| formula | system | method | remark | Fe 2p3/2 BE (vs. E_vac, one-point calibration to experiment) [eV] |
|---|---|---|---|---|
| gaseous pentacarbonyliron (Fe(CO)5) | Fe atom (bonded to 5 C), isolated molecule | PBEsol ΔSCF on r2SCAN+rVV10 geometries | its calibration, in a metal, may not carry over; less sure for a transition metal in a compound | 716.07 |